Calculated properties

LiAgCuTaTe4 in P222; DFT (r2SCAN); formation energy from the elements: -0.5 eV per atom
HfCu4Zn in F-43m, neutral Vac_Hf center, 24-atom supercell; DFT (PBEsol); DOS within ~0.4 eV of EF: 0.448 states/eV per atom
Hf2TaS5Te in P3m1, Nb_Hf center (6-fold site), 1 in every 8 substituted; r2SCAN+D3(BJ); lattice constant a: 3.556 Å; length of lattice vector c: 18.21 Å; average distance from the impurity site to the 6 nearest atoms: 2.493 Å; volume change per atom: -1.318 %
AgS2 in Cc, As_S center (site 4 of 4), 1 in every 24 substituted; r2SCAN+rVV10+SOC (remark: doubtful: it includes the strain energy of another functional's geometry); energy of substitution: 1.3 eV
Mn4CoTe6 in R-3; DFT (r2SCAN) (remark: doubtful); elastic modulus C44: 19.75 GPa; highest zone-center phonon frequency of the computed cell: 177.5 cm^-1; νH: 0.332; vL (polycrystal): 3.527 km s⁻¹; polycrystalline shear wave velocity: 1.768 km s⁻¹; Debye characteristic temperature from elastic data: 202.6 K
tantalum monoarsenide (TaAs) in I4_1md, Ti_Ta center, 1 in every 18 substituted; vdW-DF2 (remark: doubtful); energy of substitution: -0.8 eV
Ba2Ru7O18 in P-1; DFT (PBEsol) (remark: doubtful); formation energy from the elements: -1.4 eV per atom
Ca6HfSe6S2 in I4/mmm; DFT (PBEsol); compression modulus: 48 GPa
TiRh4Al5 in P4/mmm, (110) facet, 6.3 Å thick film; DFT (r2SCAN); nearest-neighbor distance averaged over all atoms: 2.539 Å; slab thickness d between the centres of the outermost atoms: 4.346 Å; minimum interatomic distance: 2.455 Å
EuGe2-type barium silicide, neutral Au_i center, supercell size: 27 atoms, chemical potential limit: Ba-rich; DFT (PBEsol); formation energy E_f: 1.1 eV
RhCu in I41/amd, (100) surface, 11.1 Å film; DFT (LDA); WF: 5.2 eV
ZrSi2O6 in C2/c, S_O center (site 3 of 3), 1 in every 24 substituted; DD-RSH-CAM; computed largest energy gap near the Fermi level: 7.169 eV; computed energy gap between occupied and unoccupied states: 7.169 eV